Simulation summary

K2NaSbSeS3 (Pnma) | DD-r2SCANH with spin-orbit coupling | excess of the least direct gap over the band gap by DD-r2SCANH: 0.00 eV
LiBa3CeMgCd4As7 (R3m) | DD-r2SCANH with spin-orbit coupling | excess of the least direct gap over the band gap by DD-r2SCANH: 0.11 eV
β-SrCN2 (R-3m) | DD-r2SCANH with spin-orbit coupling | excess of the least direct gap over the band gap by DD-r2SCANH: 1.01 eV
SiB4O8 (C2) | DD-r2SCANH | excess of the least direct gap over the band gap by DD-r2SCANH: 0.34 eV
YBi5Ti3MoO18 (P1) | DD-r2SCANH with spin-orbit coupling | excess of the least direct gap over the band gap by DD-r2SCANH: 0.29 eV
wurtzite magnesium telluride | DD-r2SCANH with spin-orbit coupling | excess of the least direct gap over the band gap by DD-r2SCANH: 0.00 eV
yttrium zirconate (P-1) | DD-r2SCANH with spin-orbit coupling | excess of the least direct gap over the band gap by DD-r2SCANH: 0.07 eV
tungstic oxide (P212121) | DD-r2SCANH with spin-orbit coupling | excess of the least direct gap over the band gap by DD-r2SCANH: 0.00 eV
HgIn4P4S (R3m) | DD-r2SCANH with spin-orbit coupling | excess of the least direct gap over the band gap by DD-r2SCANH: 0.00 eV
LiCuTiO3 (R3c) | DD-r2SCANH with spin-orbit coupling | excess of the least direct gap over the band gap by DD-r2SCANH: 0.01 eV
Al4SiO8 (C2/m) | DD-r2SCANH | excess of the least direct gap over the band gap by DD-r2SCANH: 0.05 eV
KNbS2 (P63/mmc) | DD-r2SCANH with spin-orbit coupling | excess of the least direct gap over the band gap by DD-r2SCANH: 0.29 eV
ZnCN2 (R-3m) | DD-r2SCANH with spin-orbit coupling | excess of the least direct gap over the band gap by DD-r2SCANH: 1.26 eV
CdGa4As2Se4 (C222) | DD-r2SCANH with spin-orbit coupling | excess of the least direct gap over the band gap by DD-r2SCANH: 0.00 eV
AgCuHgZnBr6 (P2) | DD-r2SCANH with spin-orbit coupling | excess of the least direct gap over the band gap by DD-r2SCANH: 0.00 eV
HfSnO4 (P2/c) | DD-r2SCANH with spin-orbit coupling | excess of the least direct gap over the band gap by DD-r2SCANH: 0.04 eV